First-principles data

| Crystal | Symmetry | Theory | Reflectance (λ = 450 nm) [%] | Reflectance (λ = 550 nm) [%] | Reflectance (λ = 633 nm) [%] | Reflectance (λ = 650 nm) [%] |
|---|---|---|---|---|---|---|
| orthorhombic AlLa₆Zn₂ | #71 | DFT-r2SCAN | 64 | 67 | 67 | 67 |